Calculated properties

Crystal, Space group, System, Theory, Remark, Result, experiment
austenite (Fe), -, "(110) facet, Fe termination above Fe", r2SCAN, -, local magnetic moment of the topmost Fe atoms 3.13 μ_B, -
rock-salt MgS, -, "vacancy-mediated Mg self-diffusion, q = -2", HSE06, not checked against measurements, 1NN hop barrier (d = 3.68 Å) 1.15 eV, -
(001) orthorhombic BiCrO₃ surface, -, "2 O termination above O, from the bulk band edges", HSE06, -, IP 5.14 eV, -
La₂SnS₅, Pbam, "V_La center, in the growth that favours it most", r²SCAN with HSE06 band edges, -, formation energy at the VBM for charge state +1 1.24 eV; formation energy at the VBM for charge state -1 1.73 eV; formation energy at the VBM for charge state -2 2.92 eV; formation energy at the VBM for charge state -3 3.20 eV, -
MgTi₂O₂(PO₄)₂, P2₁/c, "Oᵢ center, in the growth that favours it most", r²SCAN with HSE06 band edges, -, formation energy ΔEf with the Fermi level at the center of the bandgap 2.64 eV, -
hexagonal YGaO3, P63cm, "(11-20) surface, ending in O over Ga3O5, from the bulk band edges", HSE06, -, IP 7.13 eV, -
(110) rock-salt NaCl surface, Fm-3m, "NaCl termination above NaCl, from the bulk band edges", HSE06, -, CBM depth below vacuum 1.07 eV, "NaCl (rock salt, Fm-3m): electron affinity = 0.5 eV (single crystal, from lowering of Na work function at Na colloids in NaCl, photoconductivity versus photoemission threshold)"
Ge₃As₂Se₆, R-3m, V_As center, HSE06, -, acceptor ionization energy (0/-) 0.00 eV; (0/-) CTL below the CBM 0.57 eV; (-/2-) CTL above the VBM 0.00 eV; (-/2-) CTL below the CBM 0.57 eV; (2-/3-) CTL above the VBM 0.00 eV; (2-/3-) CTL below the CBM 0.57 eV, -